Simulation summary

formula & symmetry & functional & result \\
\hline
hexagonal iron lead antimonide (Fe$_3$PbSb$_2$) & #187 & r2SCAN+rVV10 & density of states within about 0.2 eV of the Fermi level 0.470 states/eV per atom; spin polarisation near the Fermi level -29.18 %; largest spin moment on one atom 2.861 μB \\
cubic CdLaYAl intermetallic & #216 & AM05 & density of states within about 0.2 eV of the Fermi level 0.853 states/eV per atom; mean Fermi velocity 2.791 10⁵ m/s \\
orthorhombic La$_3$As$_2$Te & #71 & PBEsol & density of states within about 0.2 eV of the Fermi level 0.331 states/eV per atom; shear modulus (Hill average) 38.18 GPa; Young's modulus (Hill average) 96.59 GPa; Poisson's ratio (Hill average) 0.265; longitudinal speed of sound in a polycrystal 4.307 km/s; transverse speed of sound in a polycrystal 2.436 km/s \\
Co3Ni & Pm-3m & LDA & density of states within about 0.2 eV of the Fermi level 1.077 states/eV per atom; mean Fermi velocity 2.882 10⁵ m/s; spin polarisation near the Fermi level -68.22 %; largest spin moment on one atom 1.602 μB \\